Crystal	Case	Functional	Isotropic hyperfine parameter A_iso of ¹⁴N [MHz]	Dipolar hyperfine coupling T of ¹⁴N (A∥ = A_iso + 2T) [MHz]	e²Qq/h (¹⁴N) [MHz]	Spin-up minus spin-down electron count in the atom's Voronoi cell [electrons]
w-aluminum nitride	yttrium replacing aluminum, charge +1, spin 1/2, about Cs symmetry, nucleus: N with 3 Al at 1.91 to 1.96 Å and 1 Y at 2.21 Å, with the most spin	PBEsol on HSE06 geometries	14.1	20.2	2.40	0.427
wurtzite gallium nitride	potassium replacing gallium, charge -1, spin 1/2, about Cs symmetry, nucleus: N with 3 Ga at 1.94 to 1.96 Å and 1 K at 2.33 Å, with the most spin	PBEsol on HSE06 geometries	18.2	27.5	1.64	0.583